First-principles data

[RPBE on rev-vdW-DF2 geometries] one Au atom on free-standing monolayer 1H-NbS2 with one S vacancy in the upper face (remark: not checked against measurements): barrier to pass through the sheet from where it lands (from above) = 3.09 eV, barrier to pass through the sheet from where it lands (from below) = 3.09 eV
[LDA] SrZrO₃ with the perovskite structure, (001) layer biaxially strained by -3%, P21/m space group (remark: not checked against measurements): calculated band gap = 3.82 eV
[r²SCAN] P21/c Hf₀.₅Zr₀.₅O₂ with 3.12% of the cations replaced by Ca, charge-balanced by O vacancies at 1.56% site concentration, +3% biaxial strain relative to the polar phase's (001) plane, lowest-energy orientation for this phase, one Zr₁₆Hf₁₅CaO₆₃ SQS cell (remark: not checked against measurements): shortest edge of the pseudocubic cell = 5.119 Å, middle edge of the pseudocubic cell = 5.207 Å, longest edge of the pseudocubic cell = 5.427 Å
[RPBE-D3//r²SCAN+rVV10] hexafluorobutadiene adsorbed on amorphous Al2O3 with 7.2 F per nm², coverage 0.90 per nm², intact (remark: not checked against measurements; one small patch, and a learned potential made the glass; the surface is metastable, as it has a lower form): adsorption energy (negative if bound) = -0.57 eV